In experiments on unstrained LiF (Fm-3m), the density is 2.639 g/cm³ (single crystal, 298 K). We ran DFT (PBEsol) on LiF (+0.8% equibiaxial strain in (110)) and found that its density is 2.653 g/cm^3, its average distance from each atom to its closest neighbor is 2.006 angstrom, its shortest bond length from Li to its first coordination sphere is 2.006 angstrom, its d_max from Li to its first coordination shell is 2.017 angstrom and its εzz (z normal to the (110) plane) is -0.372 %. When W2Mo2Si7Ge (space group I4mm) (external pressure of 1.5 GPa) is calculated with DFT (PBEsol), the lowest zone-centre optic mode frequency (negative when imaginary) is 153.4 cm⁻¹. We ran r2SCAN meta-GGA on BaInO6I (space group P312) and found that its lowest zone-centre optic mode frequency (negative when imaginary) is 94.41 cm⁻¹, its mean electronic dielectric constant ε∞ is 3.198, its static refractive index n(0) averaged over directions is 1.788 and its birefringence Δn (ne − no) is -0.115. When V2Pt3 (space group I4/mmm) is calculated with HSE06 hybrid DFT, the stiffness matrix element C33 is 442.0 GPa, the stiffness matrix element C44 is 130.0 GPa, the isotropic Poisson ratio (VRH) is 0.292, the polycrystalline longitudinal sound velocity is 5.241 km/s, the polycrystalline shear wave velocity is 2.841 km/s and the Debye temperature (elastic) is 390.9 K. We ran SevenNet-0 (machine-learned potential) on KTiF2Br2 (space group P4/mmm) and found that its volume is 23.7 Å³ per atom. When Rb2AuCuSe2 (space group C2/m) is calculated with HISS, the theoretical VBM–CBM gap is 2.62 eV. We ran HSEsol on MgCdSTe (space group P3m1) and found that its theoretical minimum vertical band gap is 1.468 eV. When CsRbHCl (space group R3m) (+0.8% equibiaxial strain in (0001)) is calculated with WC, the volume is 33.6 Å³ per atom. When ZnGa2SnN4 (space group I-4) is calculated with DFT (PBEsol), the lowest zone-centre optic mode frequency (negative when imaginary) is 155.5 cm⁻¹. We ran HISS on α′-Ag3In (space group Pm-3m) (-1% uniaxial strain along [111]) (remark: doubtful: the k-mesh, or the interpolation on it, may be too coarse) and found that its strain energy per atom is 0.774 meV atom⁻¹ and its σ (uniaxial, tension positive) is -1.411 GPa. We ran DFT (PBEsol) on Y2NO (space group R-3m) and found that its density of states within about 0.2 eV of the Fermi energy is 0.243 states/eV per atom, its mean Fermi speed is 8.104 10⁵ m/s, its Voigt–Reuss–Hill shear modulus is 113.2 GPa, its modulus of elasticity (Hill average) is 276.9 GPa, its stiffness matrix element C11 is 320.1 GPa and its stiffness matrix element C12 is 86.78 GPa. We ran rSCAN on ordered MgS0.5Te0.5 (space group P3m1) (+1.5% equibiaxial strain in (0001)) and found that its strain energy per atom is 2.742 meV atom⁻¹ and its mean in-plane stress σ∥ (positive = tensile) is 1.117 GPa. We ran HSE06 hybrid DFT on InPbSb (space group P63mc) (remark: doubtful) and found that its density of states within about 0.2 eV of the Fermi energy is 0.311 states/eV per atom. We ran CHGNet 0.3.0 (machine-learned potential) on zinc-blende BP (space group F-43m) (-1% uniaxial strain along [110]) and found that its strain energy per atom is 0.206 meV atom⁻¹ and its σ (uniaxial, tension positive) is -0.606 GPa. We ran r2SCAN meta-GGA on famatinite-type In3GaAs4 (space group I-42m) (remark: without LO-TO splitting) and found that its top zone-centre optical mode is 243 cm⁻¹. We ran MACE-MPA-0 (machine-learned potential) on TiNi2P2 (space group P-3m1) and found that its B0 is 146 GPa. We ran r2SCAN meta-GGA on ScNbGe (space group P4/nmm) and found that its volume is 19.0 Å³ per atom. When LaScNi2 (space group Amm2) is calculated with optB86b-vdW, the density of states within about 0.2 eV of the Fermi energy is 0.751 states/eV per atom and the mean Fermi speed is 3.350 10⁵ m/s. We ran r2SCAN+SOC on Ba4N2FI (space group R-3m) and found that its volume is 27.2 Å³ per atom. When Ta2CuAl (space group I4/mmm) is calculated with SCAN, the density of states within about 0.2 eV of the Fermi energy is 0.413 states/eV per atom and the mean Fermi speed is 5.834 10⁵ m/s. When YSc2AlN4 (space group R-3m) is calculated with r2SCAN meta-GGA, the directionally averaged hole effective mass (harmonic mean) is 0.420 mₑ. We ran PBEsol+U on Au2HgSiTe4 (space group I-42m) (remark: without LO-TO splitting) and found that its top zone-centre optical mode is 324 cm⁻¹. We ran PET-MAD-S 1.6 (machine-learned potential) on CuGa3Bi2Te2 (space group P-4m2) and found that its formation energy is -0.18 eV per atom. We ran r2SCAN meta-GGA on InGa2AlAs4 (space group P-42m) (remark: without LO-TO splitting) and found that its top zone-centre optical mode is 351 cm⁻¹.